Calculations on a Ti atom occupying an Y lattice site (TiY) in ThSi2-type YSi2 (1 in 10) with HSE12s yield a density of states within about 0.4 eV of the Fermi level of 0.368 states/eV per atom.
Calculations on a neutral Ga vacancy in MgZrGa2 (space group P4/mmm) (32-atom cell) with HSE06 hybrid DFT yield a density of states within about 0.4 eV of the Fermi level of 0.269 states/eV per atom.